crystal, symmetry, system, functional, remark, result
moly disilicide, P6222, "C40-type structure, tensile axis [10-10], uniaxial stress state", r2SCAN, "treated as a metal, though r2SCAN gives it a small gap", separation of the molybdenum–silicon neighbours most extended by the load at 12.5% applied tensile strain 3.091 Å; separation of the molybdenum–silicon neighbours most extended by the load at 13.9% applied tensile strain 3.147 Å; separation of the molybdenum–silicon neighbours most extended by the load at 15% applied tensile strain 3.192 Å; separation of the molybdenum–silicon neighbours most extended by the load at 16.2% applied tensile strain 3.244 Å; separation of the molybdenum–silicon neighbours most extended by the load at 17.5% applied tensile strain 3.307 Å
trimolybdenum silicide, Pm-3n, "Cr3Si-type crystal, [110] shear loading on (001), cell otherwise free to relax", r2SCAN, -, length of the most stretched Mo–Si bond at 0% shear strain 2.731 Å; length of the most stretched Mo–Si bond at 1.4% shear strain 2.743 Å; length of the most stretched Mo–Si bond at 3.5% shear strain 2.762 Å; length of the most stretched Mo–Si bond at 7% shear strain 2.798 Å; length of the most stretched Mo–Si bond at 10.5% shear strain 2.838 Å; length of the most stretched Mo–Si bond at 14% shear strain 2.884 Å